Simulation summary

A film with its surfaces parallel to the (110) planes of Y3ZnGa2 (thickness ≈ 10 Å) was studied in hybrid DFT (HSE06) (remark: doubtful: this k-mesh is coarse for a metal), where its work function equals 3.53 eV.